DFT results

Q: What does r2SCAN+rVV10 give for neutral Li<sub>Cu</sub> in Li<sub>5</sub>CuO<sub>4</sub> (C2/m) (relative to the pure elements, supercell of 40 atoms)?
A: The formation energy is 1.15 eV.

Task: estimate the r2SCAN+D3(BJ) result for Br substituting for Te (site 1 of 3) in In4SSe2Te3 (Cm) (1 in 9).
Answer: substitution energy -1.28 eV

Q: What does DFT (PBEsol) give for CaBSi (P-6m2)?
A: The density of states within about 0.4 eV of the Fermi level is 0.313 states/eV per atom.

Q: What does r2SCAN+rVV10 give for a neutral Co vacancy in Nb2Co3Cu (R-3m) (24-atom cell)?
A: The spin polarisation near the Fermi level is 1.86 % and the largest spin moment on one atom is 1.661 μB.

Task: estimate the SevenNet-l3i5 (machine-learned potential) result for Si substituting for Ga (next to 4 N) in Ga2NP (R3m) (1 in 16).
Answer: substitution energy -0.64 eV

Q: What does HSE12s give for Na<sub>Si</sub> in orthorhombic PtSi (Pnma) (sublattice concentration 1/16)?
A: The density of states within about 0.4 eV of the Fermi level is 0.180 states/eV per atom.

Task: estimate the DFT (PBEsol) result for neutral V<sub>K</sub> (3-fold site) in K<sub>2</sub>PbSnAs<sub>2</sub> (P3m1) (24-site supercell) (remark: doubtful).
Answer: net spin moment of the cell 0.186 μB and largest spin moment on one atom 0.035 μB

Q: What does DFT (PBEsol) give for K4Cu2AsSb (Amm2)?
A: The lattice constant a is 6.075 Å, the lattice constant b is 10.24 Å, the lattice constant c is 7.583 Å, the density is 3.379 g/cm³, the mean distance to the nearest neighbour is 2.869 Å and the mean distance from Cu to its 3 nearest neighbours is 2.487 Å.

Task: estimate the r2SCAN meta-GGA result for a (111) surface slab of Ir<sub>6</sub>Al<sub>2</sub>B (~9 Å thick, indexed on the ordered crystal's axes, outermost Al replaced by Cd).
Answer: density of states within about 0.2 eV of the Fermi level 0.763 states/eV per atom

Q: What does r2SCAN+D3(BJ)-ATM give for neutral V<sub>H</sub> in RbAlSbH (R3m) (relative to the pure elements, supercell of 32 atoms)?
A: The formation energy is 1.14 eV.

Q: What does mBJ give for cubic spinel Zn2GeO4 (Fd-3m)?
A: The electron effective mass is 0.34 electron masses.

Q: What does vdW-DF3-opt2 give for the (100) surface of Sr2Pt2In (C2/c) (19.9 Å film) (remark: doubtful: it includes the strain energy of another functional's geometry)?
A: The surface energy is 0.95 J/m².

Task: estimate the DFT (PBEsol) result for Mg<sub>Ag</sub> (site 1 of 2) in Pt<sub>3</sub>Ag<sub>4</sub> (R3) (sublattice concentration 1/16).
Answer: substitution energy -1.59 eV

Q: What does DFT (PBEsol) give for Au substituting for Ag in K3Ag2F7 (Ccce) (1 in 4) (remark: doubtful: the average over energy may be far from the value at the Fermi level itself, and can even change the other way)?
A: The density of states within about 0.4 eV of the Fermi level is 0.237 states/eV per atom.

Task: estimate the r2SCAN meta-GGA result for ZrGe<sub>3</sub> (Cmcm).
Answer: calculated band gap 0.00 eV

Q: What does r2SCAN meta-GGA give for Hg<sub>Al</sub> (next to 3 P and 1 Si) in AlSiP (P3m1) (sublattice concentration 1/18)?
A: The substitution energy is 2.39 eV.